{"compound": "Ir1 Ni1 Si2", "space_group": "Pmn2_1, No. 31", "method": "RPBE", "density of states within about 0.2 eV of the Fermi level [states/eV per atom]": 0.179}
{"compound": "Cd5 Mg1 O6", "space_group": "Cm, No. 8", "method": "HSE06@PBE", "calculated smallest direct gap [eV]": 1.353}